[PW91] tetragonal IrV: density of states within about 0.4 eV of the Fermi energy = 1.113 states/eV per atom
[SCAN] hexagonal TaVCN [P-6, No. 174], fixed TaNbCN cell: density of states within about 0.4 eV of the Fermi energy = 0.400 states/eV per atom
[LDA] tetragonal HfMn4Al8 [I4/mmm, No. 139]: density of states within about 0.4 eV of the Fermi energy = 0.702 states/eV per atom
[optB88-vdW] NbPt3S6Se2 [P2/m], -1% biaxial strain in the (100) plane (remark: doubtful): density of states within about 0.4 eV of the Fermi energy = 0.345 states/eV per atom, strain energy = 2.010 meV per atom
[PBE] monoclinic InAg7O4 [C2/m, No. 12], +2.25% (001) biaxial strain (remark: doubtful: the average over energy may be far from the value at the Fermi level itself, and can even change the other way): density of states within about 0.4 eV of the Fermi energy = 0.090 states/eV per atom
[r2SCAN+rVV10] orthorhombic SrLaCuO4 [Cmmm, No. 65]: density of states within about 0.4 eV of the Fermi energy = 0.257 states/eV per atom
[PBEsol] monoclinic Sc5YN6 [C2/m, No. 12], +1% strain applied along the [100] axis: density of states within about 0.4 eV of the Fermi energy = 0.042 states/eV per atom, strain energy = 1.276 meV per atom, uniaxial stress σ (positive in tension) = 3.437 GPa
[LDA] monoclinic ordered ReS0.75Se1.25 [Cm, No. 8]: density of states within about 0.4 eV of the Fermi energy = 0.303 states/eV per atom
[LDA] monoclinic Co2Ni3Si10 [C2/m, No. 12], -1% (001) biaxial strain: density of states within about 0.4 eV of the Fermi energy = 0.183 states/eV per atom
[PBEsol] CsLaBi2O7 [P4/mmm], on the lattice of CsLaNb2O7 (remark: doubtful): density of states within about 0.4 eV of the Fermi energy = 0.089 states/eV per atom
[PBEsol] rhombohedral Al4HfZrC5 [R3m, No. 160], +3% (0001) biaxial strain: density of states within about 0.4 eV of the Fermi energy = 0.169 states/eV per atom, strain energy = 29.38 meV per atom, direction-averaged in-plane stress σip (positive for tension) = 12.66 GPa
[GFN1-xTB (tight binding)] rhombohedral NbSi6C7 [R3m, No. 160]: density of states within about 0.4 eV of the Fermi energy = 0.250 states/eV per atom
[RPBE] monoclinic HfNbO4 [Pc, No. 7], fixed HfVO4 cell (remark: doubtful: the average over energy may be far from the value at the Fermi level itself, and can even change the other way): density of states within about 0.4 eV of the Fermi energy = 0.461 states/eV per atom
[PBE] tetragonal iron [I4/mmm, No. 139], +1.2% strain applied along the [001] axis: density of states within about 0.4 eV of the Fermi energy = 1.232 states/eV per atom, max. Γ phonon freq. (computed cell) = 270.4 cm^-1, largest single-site spin moment (m_max) = 1.605 Bohr magnetons, strain energy = 0.874 meV per atom, uniaxial stress σ (positive in tension) = 2.725 GPa [expt.: unstrained Fe (γ (fcc)): ordered moment = 0.7 μB (for Fe, precipitates in fcc copper, 1.5-4.6 K, neutron diffraction)]
[PBEsol] rhombohedral HfSn3Te8 [R-3m, No. 166]: density of states within about 0.4 eV of the Fermi energy = 0.650 states/eV per atom
[PBEsol] monoclinic AuCu5Sn6 [C2/m, No. 12], +0.5% strain applied along the [100] axis: density of states within about 0.4 eV of the Fermi energy = 0.341 states/eV per atom, strain energy = 0.127 meV per atom, uniaxial stress σ (positive in tension) = 0.414 GPa
[r2SCAN] monoclinic ordered W0.25Mo0.75Te2 [Pm, No. 6], under 4 GPa pressure: density of states within about 0.4 eV of the Fermi energy = 0.308 states/eV per atom
[PBE] Ta2Nb2ZrMoN6 [P-6]: density of states within about 0.4 eV of the Fermi energy = 0.151 states/eV per atom
[PBEsol] monoclinic Ir3AuAlB7 [Pm, No. 6]: density of states within about 0.4 eV of the Fermi energy = 0.258 states/eV per atom
[PBEsol] trigonal HfTiTa2Nb2C6 [P3m1, No. 156]: density of states within about 0.4 eV of the Fermi energy = 0.305 states/eV per atom
[r2SCAN+D3(BJ)-ATM] trigonal Hf3Mo3C2N4 [P-3m1, No. 164]: density of states within about 0.4 eV of the Fermi energy = 0.417 states/eV per atom
[LDA] TiVW2N2 [C2221]: density of states within about 0.4 eV of the Fermi energy = 0.434 states/eV per atom
[LAK] Cs3PtO2 [P42/mnm] (remark: doubtful): density of states within about 0.4 eV of the Fermi energy = 0.740 states/eV per atom
[PBEsol] trigonal VTa5C6 [P-3m1, No. 164], fixed ZrTa5C6 cell: density of states within about 0.4 eV of the Fermi energy = 0.381 states/eV per atom
[GFN1-xTB (tight binding)] trigonal SnSi5C3Ge3 [P3m1, No. 156]: density of states within about 0.4 eV of the Fermi energy = 0.113 states/eV per atom, Voigt–Reuss–Hill shear modulus = 41.50 GPa, VRH Young's modulus = 109.6 GPa, elastic stiffness coefficient c11 = 161.1 GPa, elastic stiffness coefficient c12 = 59.12 GPa, elastic stiffness coefficient c13 = 67.85 GPa
[LDA] rhombohedral Y3Pd4 [R-3, No. 148]: density of states within about 0.4 eV of the Fermi energy = 0.512 states/eV per atom
[SCAN] simple cubic Ge [Pm-3m]: density of states within about 0.4 eV of the Fermi energy = 0.448 states/eV per atom
[r2SCAN] trigonal Hf2Zr3TaN6 [P3m1, No. 156], -1.5% (0001) biaxial strain: density of states within about 0.4 eV of the Fermi energy = 0.285 states/eV per atom, strain energy = 10.66 meV per atom, direction-averaged in-plane stress σip (positive for tension) = -9.617 GPa
[r2SCAN] orthorhombic CoNi3Si8 [Pmmm, No. 47], under 5 GPa pressure (remark: doubtful): density of states within about 0.4 eV of the Fermi energy = 0.140 states/eV per atom
[SCAN] Ga [Fmmm]: density of states within about 0.4 eV of the Fermi energy = 0.323 states/eV per atom
[PBE] LaFe4Sb12 [Im-3], +0.75% biaxial strain in the (111) plane: density of states within about 0.4 eV of the Fermi energy = 0.342 states/eV per atom, spin polarisation in the vicinity of the Fermi level = -49.86 %, largest single-site spin moment (m_max) = 0.371 Bohr magnetons
[LDA] hexagonal Nb5C6 [P6_3/mcm, No. 193], fixed Nb5N6 cell: density of states within about 0.4 eV of the Fermi energy = 0.395 states/eV per atom